Simulation summary

We ran rev-vdW-DF2 on Mn at the coincidence interface of Rh(111) with two sheets of graphene (one solute atom per 0.81 nm², matched at 13:16 surface cells, rotated by 13.9°, graphene strained by -1.6% and -1.6%) (remark: not checked against measurements; an idealized interface, with no sites tried inside the graphene) and found that its lowest segregation energy, referenced to a substitutional site in bulk Rh (negative values favour segregation) is -0.21 eV.